DFT results

* ordered Sr3BiAs0.5P0.5 [P21/c, no. 14]: r2SCAN+rVV10 stiffness coefficient c46 -0.4 GPa
* CeNbO4 [C2/c]: r2SCAN+U stiffness coefficient c44 49.1 GPa, stiffness coefficient c55 53.5 GPa, stiffness coefficient c66 37.1 GPa, stiffness coefficient c15 39.6 GPa, stiffness coefficient c25 7.5 GPa, stiffness coefficient c35 -18.2 GPa